Simulation summary

With GGA-PBEsol, we obtain for an atomically thin sheet of ordered GaTe0.5S0.5 a mean electron effective mass of 0.22 m_e.
Calculations on AgAlHg2S4 (I-42m) with GGA-PBEsol yield a mean electron effective mass of 0.09 m_e.
With r²SCAN+D3(BJ), we obtain for CdBr2 (cadmium bromide) (P63mc) a mean electron effective mass of 0.29 m_e.
With r²SCAN+D3(BJ), we obtain for STeW (Imm2) a mean electron effective mass of 0.50 m_e.